Simulation summary

## Ni3Sn4 in C2/m, Ni3Sn4-type structure, axes b < c < a, β = 105°, in shear on (010) along [001], other stresses relaxed
r2SCAN meta-GGA results
distance between the Ni-Sn neighbours that the load stretches most (at 17.5% shear strain): 2.916 Å
distance between the Ni-Sn neighbours that the load stretches most (at 21% shear strain): 3.037 Å
distance between the Ni-Sn neighbours that the load stretches most (at 22.8% shear strain): 3.137 Å
distance between the Ni-Sn neighbours that the load stretches most (at 24.5% shear strain): 3.268 Å